Simulation summary

Q: What does r²SCAN give for Auᵢ[0] in tetragonal Sr₈Pd₅Au [I4̄] (28-site supercell)?
A: The electronic DOS in a window of about ±0.4 eV centered on the Fermi energy is 0.445 states/eV per atom.

Task: estimate the r2SCAN+rVV10 result for tetragonal La₃Cu₄P₄O₂ [I4/mmm].
Answer: electronic DOS in a window of about ±0.4 eV centered on the Fermi energy 0.267 states/eV per atom